Computed values

| compound | symmetry | case | method | remark | result |
|---|---|---|---|---|---|
| scheelite lutetium niobate | - | mobile electrons | HSE06 with spin–orbit coupling | - | Seebeck coefficient at 300 K and a carrier concentration of 1e+18 cm⁻³ -744 μV/K; Seebeck coefficient at 300 K and a carrier concentration of 1e+19 cm⁻³ -546 μV/K; Seebeck coefficient at 300 K and a carrier concentration of 1e+20 cm⁻³ -350 μV/K; Seebeck coefficient at 300 K and a carrier concentration of 1e+21 cm⁻³ -165 μV/K |
| BiLa₂O₅ | C2 | - | r²SCAN | - | longitudinal e_max 0.60 C m⁻²; longitudinal d_max 7.5 pC/N; absolute value of the hydrostatic piezoelectric modulus d_h 1.9 pC/N; largest longitudinal open-circuit electric field per unit uniaxial stress 55.3 mV m/N; max. thickness-mode k² 2.3 %; k²_max (thickness-shear mode) 1.7 % |
| CuDyGe | P6₃mc | holes | r²SCAN with spin–orbit coupling | The undoped crystal's own electrons and holes change the coefficient by 10 μV/K or more up to 10²¹ per cm³ at 300 K, up to 10²¹ at 600 K and up to 10²¹ at 900 K, and the second set's often at heavier doping and lower temperature too. Those values, of which some even have their sign reversed, hang on the overlap, and on giving electrons and holes the same relaxation time. r2SCAN can close a real gap. In the DFT code and without spin-orbit coupling, HSE06 gives these bands no gap | Seebeck coefficient at 900 K and a carrier concentration of 1e+18 cm⁻³ -29 μV/K; Seebeck coefficient at 900 K and a carrier concentration of 1e+19 cm⁻³ -29 μV/K; Seebeck coefficient at 900 K and a carrier concentration of 1e+20 cm⁻³ -27 μV/K; Seebeck coefficient at 900 K and a carrier concentration of 1e+21 cm⁻³ 8 μV/K |
| Ta₃SBr₇ | Cm | - | r²SCAN+rVV10 | without LO-TO splitting | highest-frequency Γ mode without LO–TO splitting 423 1/cm |